Computed values

| crystal | space group | functional | remark | softest optical mode frequency at q = 0 (negative if unstable) [1/cm] |
|---|---|---|---|---|
| MnCo$_{3}$Fe$_{2}$Ni$_{2}$ | P$\bar{4}$m2 | r2SCAN | not the ground state; doubtful | 124.6 |